Calculated properties

At the DFT (PBEsol) level, a thin (100)-oriented layer of potassium manganese fluoride (KMnF3) (thickness of about 9 Å, with substitution of the outermost F by H) shows an ionization energy of 3.75 eV.